Relaxed structures from a DFT study of an ordered monolayer of the aminosilane C16H37NSi (O-H* + R-SiMe2(NMe2) → O-SiMe2R* + HNMe2, R = dodecyl) on hydroxylated rutile SnO2(110), with 4.7 terminal OH and 4.7 bridging OH per nm²

They can include metastable forms, forms that only their symmetry keeps from distorting, and reference structures, such as a clean host or a free molecule. Many lattices were held, and may come from another functional. Learned potentials proposed many of the starting structures, and made any amorphous part.

A slab (14 C, 38 H, 36 O, 1 Si and 16 Sn atoms), relaxed in rev-vdW-DF2 with the first 30 atoms held:
105
Lattice="5.2423 3.6658 0 -3.8451 5.4987 0 0 0 54" pbc="T T F"
H -3.019 5.641 1
H -0.397 7.474 1
O -0.925 6.793 1.441
O 1.696 8.625 1.441
H 0.099 5.422 1.69
H 2.72 7.255 1.69
O 0.629 4.676 2.104
O 3.25 6.509 2.104
O 0.581 1.953 3.237
O 3.203 3.786 3.237
Sn -1.187 7.276 3.388
Sn 1.435 9.109 3.388
Sn -0.587 3.626 3.462
Sn 2.034 5.459 3.462
O -1.748 5.299 3.633
O 0.874 7.132 3.633
O 0.795 4.442 4.742
O 3.417 6.274 4.742
O -0.051 0.072 5.446
O 2.571 1.905 5.446
O -1.353 4.724 6.709
Sn -2.531 6.41 6.744
O 1.268 6.557 6.709
Sn 0.09 8.243 6.744
Sn -1.915 2.737 6.799
Sn 0.706 4.57 6.799
O 0.138 2.592 6.854
O 2.76 4.425 6.854
O -3.81 5.448 8.051
O -1.189 7.281 8.051
O 0.649 4.661 8.872
O 3.263 6.49 8.876
O 0.55 2.004 10.042
Sn -0.017 0.027 10.126
Sn 2.6 1.864 10.133
O 3.172 3.84 10.058
Sn -0.621 3.688 10.193
Sn 1.991 5.518 10.211
O 0.813 7.207 10.247
O -1.802 5.375 10.252
O -1.864 2.684 11.517
O 0.749 4.496 11.526
O -0.114 0.184 12.209
O 2.476 2.028 12.225
O 1.186 6.631 13.251
O -1.393 4.822 13.367
Sn 1.258 0.99 13.53
Sn 3.892 2.818 13.51
Sn -1.987 2.845 13.585
Sn 0.651 4.664 13.631
O 0.085 2.666 13.831
O 2.726 4.495 13.778
O -3.802 5.439 14.891
O -1.162 7.255 14.909
H -0.627 6.508 15.343
H 1.996 8.292 15.274
O 2.775 7.011 15.512
O 0.483 5.189 15.623
H 2.064 6.373 15.769
H 3.287 4.598 16.577
H 0.075 2.127 16.655
H 2.792 2.985 17.124
Si 0.805 4.465 17.126
C 2.637 4.064 17.283
C -0.126 2.883 17.432
H -1.209 3.042 17.482
H 1.377 7.504 17.716
H -0.704 6.132 18.19
H 2.993 4.311 18.298
H 0.218 2.472 18.396
C 0.306 5.743 18.427
C 1.289 6.902 18.642
H 2.302 6.5 18.834
H -3.073 5.735 18.958
H 0.188 5.182 19.377
H 3.763 2.776 19.593
C 0.917 7.847 19.785
C -3.308 5.311 19.955
H 1.475 2.405 20.132
H -2.353 4.896 20.337
H -0.845 1.402 20.435
H 0.826 7.275 20.727
C 0.063 0.939 20.873
C 1.115 2.023 21.107
H 1.951 4.698 21.177
H -0.301 3.617 21.469
H 2.004 1.577 21.594
H -0.255 0.521 21.846
C 0.602 3.189 21.95
C 1.634 4.296 22.161
H 2.498 6.937 22.3
H 2.546 3.867 22.619
H 0.209 5.872 22.566
H 0.266 2.808 22.934
C 1.116 5.439 23.034
C 2.139 6.548 23.273
H -2.263 5.557 23.382
H 0.697 8.122 23.598
H 3.031 6.125 23.776
H 0.786 5.031 24.009
C 1.588 7.707 24.106
C -2.629 5.15 24.339
H -1.753 4.771 24.891
H -3.055 5.986 24.918
H 1.229 7.319 25.077

A slab (8 H, 36 O and 16 Sn atoms), relaxed in rev-vdW-DF2 with the first 30 atoms held:
60
Lattice="-6.4663 3.6658 0 -5.2423 -3.6658 0 0 0 54" pbc="T T F"
H -10.882 0.142 1
H -8.261 1.975 1
O -8.788 1.294 1.441
O -6.167 3.127 1.441
H -7.765 -0.077 1.69
H -5.144 1.756 1.69
O -7.235 -0.822 2.104
O -4.614 1.011 2.104
O -4.661 -1.713 3.237
O -2.04 0.12 3.237
Sn -9.05 1.777 3.388
Sn -6.429 3.61 3.388
Sn -5.829 -0.04 3.462
Sn -3.208 1.793 3.462
O -9.611 -0.2 3.633
O -6.99 1.633 3.633
O -7.068 -1.057 4.742
O -4.447 0.776 4.742
O -5.293 -3.594 5.446
O -2.672 -1.761 5.446
O -9.216 -0.775 6.709
Sn -10.395 0.911 6.744
O -6.595 1.058 6.709
Sn -7.773 2.744 6.744
Sn -7.157 -0.928 6.799
Sn -4.536 0.904 6.799
O -5.104 -1.074 6.854
O -2.483 0.759 6.854
O -9.052 1.782 8.051
O -6.431 3.615 8.051
O -7.221 -0.836 8.872
O -4.6 0.997 8.872
O -4.695 -1.656 10.047
O -2.074 0.176 10.048
Sn -5.264 -3.633 10.131
Sn -2.643 -1.801 10.131
Sn -8.492 -1.809 10.197
O -9.671 -0.121 10.25
Sn -5.871 0.025 10.198
O -7.05 1.712 10.249
O -7.116 -0.988 11.516
O -4.494 0.847 11.517
O -5.375 -3.472 12.218
O -2.755 -1.638 12.218
O -9.283 -0.685 13.315
O -6.664 1.147 13.307
Sn -3.982 -2.673 13.525
Sn -1.361 -0.839 13.523
Sn -7.226 -0.827 13.598
Sn -4.607 1.007 13.599
O -5.153 -0.999 13.792
O -2.532 0.836 13.798
O -9.038 1.772 14.903
O -6.415 3.6 14.902
H -8.49 1.004 15.314
H -5.868 2.826 15.31
O -7.501 -0.293 15.57
O -4.904 1.524 15.57
H -8.015 -0.987 16.037
H -5.45 0.835 16.008
